{"compound": "Pt8SiB2", "space_group": "C2/m", "method": "DFT-r2SCAN", "elastic stiffness constant C44 [GPa]": 42.4, "elastic stiffness constant C55 [GPa]": 80.9, "elastic stiffness constant C66 [GPa]": 134, "elastic stiffness constant C15 [GPa]": 18.1, "elastic stiffness constant C25 [GPa]": -3.6, "elastic stiffness constant C35 [GPa]": 50.0}
{"compound": "La3CuSnS7", "space_group": "P63", "method": "DFT-r2SCAN", "elastic stiffness constant C11 [GPa]": 108, "elastic stiffness constant C12 [GPa]": 34.4, "elastic stiffness constant C13 [GPa]": 47.7, "elastic stiffness constant C33 [GPa]": 60.0, "elastic stiffness constant C44 [GPa]": 32.8}